Simulation summary

With r²SCAN+rVV10 on rev-vdW-DF2 geometries, we obtain for an ordered monolayer of the sulfonic acid C18H38O3S (R-SO3H → RSO3* + ½ H2, R = octadecyl) on clean Co(0001) (grafting density 3.81 molecules/nm², 1 per simulation cell) (remark: not checked against measurements) a reaction energy per molecule relative to the uncoated surface and gas-phase molecules (negative = favorable) of -2.84 eV and a bare-substrate work function of 5.11 eV. Calculations on the point defect Sc_{In} in bixbyite indium oxide (Ia-3) (In position of site symmetry C2, charge state 0) with PBEsol (partly with r²SCAN force constants) + T-matrix and Boltzmann transport (remark: the same calculation in r2SCAN missed its lab check) yield a defect concentration for a 10% reduction in lattice thermal conductivity at 300 K of 3.8e+20 per cm³.